Computed values

Task: estimate the r2SCAN+D3(BJ)-ATM result for MgHg2ZnSe4 (R3m).
Answer: calculated minimum vertical band gap 0.474 eV

Q: What does SG4 give for Cd3HgSe2STe (Cm) (remark: doubtful: the gap is so narrow that the bands may be crossed or inverted)?
A: The calculated minimum vertical band gap is 0.024 eV.

Task: estimate the GGA-PBEsol result for CuAu-ordered GaAlN2 (at 4 GPa).
Answer: calculated minimum vertical band gap 2.943 eV

Q: What does HSEsol give for orthorhombic MgCd2Zn2S5 (Imm2) (+1% biaxial strain in the (001) plane, other dimensions held)?
A: The calculated minimum vertical band gap is 2.663 eV, the elastic strain energy is 2.012 meV per atom and the direction-averaged in-plane stress σ_ip (positive for tension) is 1.432 GPa.

Task: estimate the HISS+SOC result for rhombohedral BeZn3Se4 (R3m).
Answer: calculated minimum vertical band gap 3.160 eV

Task: estimate the DD-r2SCANH result for chalcopyrite ZnSiN2 (-0.5% biaxial strain in the (001) plane).
Answer: calculated minimum vertical band gap 5.439 eV

Q: What does DSH give for Sc3InN4 (Cmmm) (+4.5% biaxial strain in the (001) plane)?
A: The calculated minimum vertical band gap is 1.774 eV.

Q: What does vdW-DF-C09 give for monoclinic AlB3N4 (Cm) (+1.6% uniaxial strain along [100], other dimensions held)?
A: The calculated minimum vertical band gap is 2.816 eV.